Simulation summary

[ωB97X-D3(BJ)] gaseous WCl5(NHtBu), name: (tert-butylamido)pentachlorotungsten: minimum W–Cl distance between central atom and ligand = 2.270 Å, center-to-ligand d_max(W–Cl) = 2.306 Å, distance between W and N = 1.916 Å, narrowest Cl–W–Cl angle = 86 deg, largest chlorine–tungsten–chlorine bond angle = 174 deg, smallest Cl–W–N valence angle = 82 deg
[HSE06 ΔSCF] SiO2 on the polar faces of GaN, O atom (bonded to 4 Ga at 1.91 to 2.08 Å; 0.2 Å from the defect's centre; 1.4 Å into the GaN from the interface at the Ga face (0001) of GaN) at an N vacancy (charge +3; 1.3 Å into the GaN from the interface at the Ga face (0001) of GaN) in a stack (remark: atoms' shifts narrowly missed their lab check; one small model of the interface; includes a wider rearrangement of the stack; atoms move off their sites; includes this model's interface dipole; not converged with the cell's size): O 1s XPS peak shift toward higher binding energy from the average position inside the amorphous SiO2 before the defect is introduced = 1.41 eV
[DFT-LDA] perovskite BaTiO3 with 4 Na for Ba and 4 Nb for Ti in 8 formula units, one quasi-random cell, stress-free, space group Cc, pseudocubic axes a ≤ b ≤ c (remark: the same calculation in r2SCAN+rVV10 missed its lab check; the cell is polar, so this may be a frozen ferroelectric's response): frequency of the a-polarised soft phonon = 68 cm⁻¹, polar soft-mode frequency ωSM along b = 83 cm⁻¹, soft-mode frequency ωs in the c direction = 83 cm⁻¹, soft-mode dielectric strength normalised to the sum over all polar phonons (E ∥ a) = 0.19, proportion of the ionic dielectric response along b arising from the soft phonon = 0.13, fraction of the c-axis ionic permittivity due to the soft mode = 0.13
[r²SCAN on HSE06 geometries] wurtzite GaN, Mn-Sn pair (Mn_Ga–Sn_Ga), charge 0, spin 5/2, about C1 symmetry, nucleus: Mn with 4 N at 2.05 to 2.09 Å, part of the defect and with the most spin (remark: transition-metal guests' couplings missed their lab check; the orbital term is left out, and may be large): A_iso(⁵⁵Mn) = -72.8 MHz, ⁵⁵Mn anisotropic hyperfine coupling b (A∥ = a + 2b) = -0.67 MHz
[PBEsol on HSE06 geometries] wurtzite AlN (P63mc), Mg on Al's site next to a vacancy of N, charge -1, spin 1/2, about Cs symmetry, nucleus: N with 4 Al at 1.88 to 1.90 Å, 1.9 Å from the atom with the most spin: isotropic hyperfine parameter A_iso of ¹⁴N = 24.0 MHz, nitrogen-14 anisotropic hyperfine parameter (A∥ − a)/2 = 2.16 MHz, CQ(¹⁴N) = -0.03 MHz, atomic spin population (Voronoi partitioning) = 0.051 electrons
[LC-ωPBE] Si₂Ge-back-bonded Ge dangling bond near the interface of SiO2 with strain-free Si0.5Ge0.5(001), 1.4 Å into the Si0.5Ge0.5 from interface 1, total charge 0, reaction: Ge• + HF → Ge-F + H (remark: one path at one site in one model; the released atom ends up bonded, not free; not checked against measurements): Ea,fwd = 1.93 eV, back-reaction barrier, Eb,rev = 1.39 eV, ΔE_rxn = 0.54 eV
[optB88-vdW//rev-vdW-DF2] loss of one H atom from adsorbed CH3CH(CH3)OH to the Ir(111) surface, leaving CH3C(CH3)OH* and H*, at a CO precoverage of 7.8 per nm², surface cell area 1.03 nm² (remark: the same calculation in rev-vdW-DF2 missed its lab check on clean surfaces' barriers; the layer rearranges into a higher form than its reference, and a lower one may exist; the barrier may be too high, as the path starts above the reactants' lowest state; the barrier may be too low, as DFT didn't follow the whole path): reaction barrier measured from the adsorbed reactant = 0.74 eV
[r²SCAN+rVV10//rev-vdW-DF2] the reaction Al(CH3)2Cl* → Al(CH3)Cl* + CH3* on Al-terminated Al3Ti(110) precovered with 17.1 Al per nm², 1.4 nm² cell (remark: the same calculation in rev-vdW-DF2 missed its lab check on clean surfaces' barriers; the barrier may be too high, as the path starts above the reactants' lowest state): reaction barrier measured from the adsorbed reactant = 0.21 eV, transition-state energy referenced to the vapour-phase reactant = -0.69 eV